DFT results

bare Mo(110) surface relative to amorphous SiO2 with 4.1 OH nm⁻², initial uptake of (diisopropylamino)silane with no inhibitor, precursor supplied at 10 Pa / transition-state theory on rev-vdW-DF2//r²SCAN+rVV10 (no better than guessing on published processes) (remark: this method missed its lab check on sticking probabilities; first steps on ideal surfaces, not a film's selectivity; one patch of a glass that a learned potential made; the reference surface relaxed to a lower form; the slab has a lower form; this approach missed its lab check on selectivity; uptake on Mo(110) may be too high) / orders of magnitude by which uptake on Mo(110) is faster than on SiO2 at 150 °C 0.1 / orders of magnitude by which uptake on Mo(110) is faster than on SiO2 at 250 °C 1.0 / orders of magnitude by which uptake on Mo(110) is faster than on SiO2 at 350 °C 1.9